Calculated properties

Within PBEsol, the (010) MnP-type nickel germanide surface (film thickness 3.5 Å) is found to have a mean distance to the nearest neighbour of 2.356 Å, a distance between the film's outermost nuclei of 2.650 Å and a shortest distance between two atoms of 2.356 Å.
Within PBE, the (100) surface of Al5N3As2 [I-4m2] (3.5 Å film) is found to have a mean distance to the nearest neighbour of 1.996 Å, a distance between the film's outermost nuclei of 4.163 Å and a shortest distance between two atoms of 1.818 Å.
Within PBE+D3(BJ), a sheet of MoReS2Te2 [Cm] (1 layer) is found to have a mean distance to the nearest neighbour of 2.494 Å, a height between the outermost atoms of 3.623 Å, a lattice constant a of 3.247 Å and a lattice constant b of 5.731 Å.
the (001) ordered Hf0.5Zr0.5O2 surface [P-421m] (film thickness 12.9 Å) was studied in r2SCAN, where its mean distance to the nearest neighbour equals 2.002 Å, its distance between the film's outermost nuclei equals 11.34 Å and its shortest distance between two atoms equals 1.950 Å.
Within PBE+D3(BJ), a freestanding sheet of HfSSe [P3m1] (5-layer) is found to have a mean distance to the nearest neighbour of 2.585 Å, a height between the outermost atoms of 26.76 Å and a mean spacing of the layers of 5.929 Å.
A (0001) film of AuAg3 (about 10 Å thick, with Mg for the outermost Ag) was studied in PBE, where its mean distance to the nearest neighbour equals 2.884 Å, its height between the outermost atoms equals 7.412 Å and its distance from a replaced site to the nearest atom of the rest of the film equals 2.846 Å.
the (110) B2 VFe surface (film thickness 8.0 Å) was studied in PBEsol, where its mean distance to the nearest neighbour equals 2.382 Å, its distance between the film's outermost nuclei equals 6.140 Å and its shortest distance between two atoms equals 2.290 Å.
Within PBE, the (110) surface of zinc-blende CdS [F-43m] (10.4 Å film) is found to have a mean distance to the nearest neighbour of 2.515 Å, a distance between the film's outermost nuclei of 8.653 Å and a shortest distance between two atoms of 2.475 Å.
the (100) Ga2AlAs3 surface [Imm2] (film thickness 6.0 Å) was studied in r2SCAN, where its mean distance to the nearest neighbour equals 2.438 Å, its distance between the film's outermost nuclei equals 4.469 Å and its shortest distance between two atoms equals 2.422 Å.
Within PBEsol, a (100) thin film of Fe4Ni (parent-cubic {211} orientation, thickness of about 12 Å, with replacement of the outermost iron by manganese) is found to have a mean distance to the nearest neighbour of 2.392 Å, a height between the outermost atoms of 9.889 Å and a distance from a replaced site to the nearest atom of the rest of the film of 2.413 Å.
Within r2SCAN+D3(BJ), a freestanding sheet of ordered W0.5Mo0.5STe [Cm] (2-layer) is found to have a mean distance to the nearest neighbour of 2.506 Å, a height between the outermost atoms of 10.60 Å and a mean spacing of the layers of 6.909 Å.
Within LDA, the (110) zircon-type BNbO4 surface (film thickness 4.4 Å) is found to have a mean distance to the nearest neighbour of 1.566 Å, a distance between the film's outermost nuclei of 3.940 Å and a shortest distance between two atoms of 1.465 Å.